DFT results

Task: estimate the HSE06 + SOC result for n-type carriers in ordered MgSiAs1.5P0.5 in C2, No. 5.
Answer: max. power factor/τ (T = 300 K) 5.4 ×10¹⁰ W/(m K² s), max. power factor/τ (T = 600 K) 19 ×10¹⁰ W/(m K² s) and max. power factor/τ (T = 900 K) 40 ×10¹⁰ W/(m K² s)